Task: estimate the GGA-PBE result for FeTiS2 in P2_1/m.
Answer: volume 14.5 Å³ per atom

Q: What does r2SCAN meta-GGA give for La3Pt3Bi4 in I-43d?
A: The volume is 26.7 Å³ per atom.